Ti3Mo3Ge2Si (P-62m) was studied in PET-MAD-S 1.6 (machine-learned potential), where its E_form equals -0.59 eV atom⁻¹. Within DFT (r2SCAN), MgZnCdSe3 (P21) is found to have an E_form of -1.02 eV atom⁻¹. Within rVV10, Hf2TaMoS4Se4 (No. 12) (remark: not the ground state) is found to have an E_form of -1.06 eV atom⁻¹. Pb2MgS2Se (No. 164) was studied in hybrid DFT (HSE06), where its E_form equals -0.84 eV atom⁻¹.